Compound, Space group, System, Functional, ΔE_sub [eV]
MgY2S4, "I4_1/amd, No. 141", "Pb-for-Y substitution, 1 in every 8 substituted", PBEsol, 5.13